Simulation summary

Q: What does r²SCAN+rVV10 give for monoclinic Ir₂La₆AsSe₃ (C2/m)?
A: The electrons per atom (filled shells, As 4s) is 1.5, the band centre from the Fermi level (filled shells, As 4s) is -10.37 eV, the electrons per atom (filled shells, As 4p) is 3.8, the band centre from the Fermi level (filled shells, As 4p) is -2.34 eV, the electrons per atom (filled shells, Se 4p) is 4.6 and the band centre from the Fermi level (filled shells, Se 4p) is -3.73 eV.

Task: estimate the r²SCAN+rVV10 result for rhombohedral SnIn₃Tl₃I₈ (R3̄m).
Answer: electrons per atom (filled shells, Sn 5s) 2.0, band centre from the valence band top (filled shells, Sn 5s) -5.93 eV, electrons per atom (filled shells, Sn 5p) 1.6, electrons per atom (filled shells, I 5p) 5.2 and band centre from the valence band top (filled shells, I 5p) -2.43 eV

Task: estimate the r2SCAN meta-GGA result for hexagonal LuEuSi₄N₇ (P6₃mc).
Answer: electrons per atom (filled shells, Eu 5d) 0.9, band centre from the valence band top (filled shells, Eu 5d) -4.83 eV, electrons per atom (filled shells, Eu 4f) 7.0, band centre from the valence band top (filled shells, Eu 4f) -0.16 eV, electrons per atom (filled shells, Lu 5d) 1.3 and band centre from the valence band top (filled shells, Lu 5d) -5.74 eV

Task: estimate the r2SCAN meta-GGA result for monoclinic UGaNaO₅ (C2/c).
Answer: electrons per atom (filled shells, U 5f) 2.4, band centre from the valence band top (filled shells, U 5f) -1.84 eV, electrons per atom (filled shells, O 2p) 4.7 and band centre from the valence band top (filled shells, O 2p) -1.95 eV

Q: What does r2SCAN meta-GGA give for monoclinic CoAgSe₂ (C2/m)?
A: The electrons per atom (filled shells, Ag 4d) is 9.8, the band centre from the Fermi level (filled shells, Ag 4d) is -4.49 eV, the electrons per atom (filled shells, Co 3d) is 7.7, the band centre from the Fermi level (filled shells, Co 3d) is -1.98 eV, the electrons per atom (filled shells, Se 4p) is 4.5 and the band centre from the Fermi level (filled shells, Se 4p) is -3.84 eV.

Task: estimate the r²SCAN+rVV10 result for trigonal CuBiP₂Se₆ (P3̄1c).
Answer: electrons per atom (filled shells, Se 4p) 4.4 and band centre from the valence band top (filled shells, Se 4p) -3.34 eV

Q: What does r²SCAN+rVV10 give for C2H7N4O5PZn (P21/c)?
A: The electrons per atom (filled shells, Zn 3d) is 9.9, the band centre from the valence band top (filled shells, Zn 3d) is -4.03 eV, the electrons per atom (filled shells, C 2p) is 1.8, the band centre from the valence band top (filled shells, C 2p) is -6.34 eV, the electrons per atom (filled shells, P 3p) is 1.1 and the band centre from the valence band top (filled shells, P 3p) is -4.86 eV.

Task: estimate the r2SCAN meta-GGA result for monoclinic In₅Ru₂Hf₄ (P2/m).
Answer: electrons per atom (filled shells, In 5p) 2.2 and band centre from the Fermi level (filled shells, In 5p) -3.00 eV